First-principles data

PBEsol on HSE06 geometries gives a Cl dopant on a C site neighboring interstitial F (Cl_C–Fᵢ) in 4H-CSi in P6₃mc (4H polytype, charge +1, spin 1/2, on the hexagonal site of C, about C1 symmetry, nucleus: F with 1 Si at 1.75 Å, part of the defect, 2.81 Å from the atom with the most spin) (remark: in a test radical the isotropic part was over 25% off the all-electron value) an isotropic ¹⁹F hyperfine coupling constant of -1.74 MHz and a ¹⁹F dipolar hyperfine coupling T (A∥ = A_iso + 2T) of 1.87 MHz.
HSE predicts that Al on Ti's site next to F on O's site in tetragonal SrTiO3 in I4/mcm (charge +1, spin 1/2, on the O site with 4 Sr and 2 Ti at a mean 2.49 Å, about C1 symmetry, nucleus: F with 1 Al at 2.00 Å, 1 Ti at 2.20 Å and 2 Sr at 2.64 to 2.72 Å, part of the defect, 2.64 Å from the atom with the most spin) (remark: some of the distortion may be the host's own; in a test radical the isotropic part was over 25% off the all-electron value) has an isotropic ¹⁹F hyperfine coupling constant of -16.8 MHz and a ¹⁹F dipolar hyperfine coupling T (A∥ = A_iso + 2T) of 1.00 MHz.
DD-PBE0 on HSE06 geometries gives Nb on Hf's site next to interstitial F in monoclinic HfO2 in P21/c (charge -1, spin 1/2, about C1 symmetry, nucleus: F with 2 Hf at 2.14 to 2.25 Å, 4 O at 2.26 to 2.46 Å and 1 Nb at 2.50 Å, part of the defect, 2.5 Å from the atom with the most spin) an isotropic ¹⁹F hyperfine coupling constant of 5.13 MHz, a ¹⁹F dipolar hyperfine coupling T (A∥ = A_iso + 2T) of 5.24 MHz and a net spin within the atom's Voronoi cell of 0.011 electrons.
HSE gives a F dopant on an O site neighboring a Zr vacancy (F_O–V_Zr) in zircon (O₄SiZr) (charge 0, spin 1/2, about C1 symmetry, nucleus: F with 1 Si at 1.62 Å and 1 Zr at 2.48 Å, part of the defect, 3.17 Å from the atom with the most spin) (remark: this charge is never the stable one; in a test radical the isotropic part was over 25% off the all-electron value) an isotropic ¹⁹F hyperfine coupling constant of -0.40 MHz and a ¹⁹F dipolar hyperfine coupling T (A∥ = A_iso + 2T) of 2.77 MHz.